DFT results

crystal	case	theory	remark	result
amorphous InGaZnO4 (cooled at 3 K/ps)	O atom (bonded to 1 Ga and 2 Zn at 1.88 to 1.93 Å), defect-free, quenched sample 3	r2SCAN	such values missed their lab check; a learned potential made the glass	¹⁷O quadrupole coupling constant (C_Q) 4.37 MHz; EFG tensor asymmetry 0.24
a-InGaZnO (In:Ga:Zn = 1:3:6)	O atom (bonded to 1 Ga and 2 Zn; 3.90 Å from the defect) at interstitial H (charge +1; as a hydroxyl; nearest metals Ga at 2.4 Å, Zn at 2.4 Å, Zn at 2.6 Å, Ga at 3.2 Å and Zn at 3.4 Å)	r2SCAN	such values missed their lab check; a learned potential made the glass	¹⁷O quadrupole coupling constant (C_Q) 4.90 MHz; EFG tensor asymmetry 0.54
amorphous In-Ga-Zn oxide (In:Ga:Zn = 1:1:2)	O atom (bonded to 2 In and 1 Ga; 3.40 Å from the defect) at an O vacancy (charge 0; the missing O was bonded to 2 In and 2 Zn; nearest metals Zn at 1.7 Å, In at 1.7 Å, In at 2.3 Å, Zn at 3.0 Å and Ga at 3.5 Å)	HSE06 on r2SCAN geometries	such values missed their lab check; a learned potential made the glass; the structure isn't a minimum in HSE06	¹⁷O quadrupole coupling constant (C_Q) 3.50 MHz
amorphous Ga2O3	O atom (bonded to 3 Ga; 3.85 Å from the defect) at an O vacancy (charge 0; the missing O was bonded to 4 Ga; nearest metals Ga at 1.4 Å, Ga at 2.0 Å, Ga at 2.1 Å, Ga at 2.2 Å and Ga at 3.4 Å)	HSE06 on r2SCAN geometries	such values missed their lab check; a learned potential made the glass	¹⁷O quadrupole coupling constant (C_Q) 5.88 MHz